Crystal & Space group & Case & Functional & Remark & Result & measured \\
\hline
Fe$_2$IrAl$_3$ & P4/mmm, #123 & - & PBEsol & - & formation energy -0.6 eV/atom & - \\
Mg2ZnS3 & Cc & Sb substituting for Mg (site 2 of 2), 1 in 12 & WC & doubtful & calculated widest gap near the Fermi level 0.867 eV & - \\
Ti5Nb2 & C2/c & (001) surface, 8.0 Å film & HSE06 & - & work function 3.4 eV & - \\
HfZr6N7 & C2/m & neutral N vacancy (site 2 of 4), 28-atom cell, from the pure elements & PET-OMAD-S (machine-learned potential) & - & formation energy 3.3 eV & - \\
ThCd$_2$ & P6/mmm, #191 & - & r²SCAN & - & lattice constant a 5.062 Å; lattice constant c 3.438 Å; density 9.946 g/cm³; mean distance to the nearest neighbour 3.078 Å; shortest distance between two atoms 2.922 Å & a = 5.005, c = 3.514 Å (AlB2 type) \\
(110) CaBi surface & P4/mmm, #123 & 5.2 Å thick & BEEF-vdW & - & calculated band gap 0.0 eV & - \\
Pb2CdSe3 & P-3m1 & - & LDA & - & hole mass (harmonic mean over directions) 0.332 m_e & - \\
(010) Ti$_2$Ta$_2$Zn surface & Fmmm, #69 & 8.7 Å thick & HSE06 & - & density of states within about 0.2 eV of the Fermi level 0.800 states/eV per atom & - \\
(100) Sc$_2$ZnAl$_2$ surface & P4/mbm, #127 & 6.5 Å thick & HSE06 & doubtful: it includes the strain energy of another functional's geometry & surface energy 1.6 J/m2 & - \\
Mg$_2$FeGa$_3$ & Cmcm, #63 & - & PBEsol & - & longitudinal speed of sound in a polycrystal 5.224 km/s; transverse speed of sound in a polycrystal 3.016 km/s; elastic Debye temperature 398.2 K & - \\
Ga$_2$Al$_2$As$_3$Sb & Cm, #8 & Si$_{\mathrm{Sb}}$ center (site 2 of 2), substituted fraction x = 1/6 & r2SCAN+D3(BJ)-ATM & doubtful & substitution energy 0.6 eV & - \\
TiPt2 & Immm & (010) surface, 9.4 Å film & r2SCAN+SOC & - & density of states within about 0.2 eV of the Fermi level 0.932 states/eV per atom & - \\